Simulation summary

Within r2SCAN+U, actinium cobalt rhodium oxide (AcCoRhO₆) [P312, no. 149] is found to have an electric field gradient (EFG) V_zz at actinium nuclei of -25.4 ×10²¹ V/m², an EFG asymmetry parameter η at the Ac site of 0.00, an electric field gradient (EFG) V_zz at oxygen nuclei of 5.28 ×10²¹ V/m², an EFG asymmetry parameter η at the O site of 0.83, a magnitude of the O quadrupole coupling constant of 3.27 MHz and a highest-frequency O NQR line of 0.889 MHz.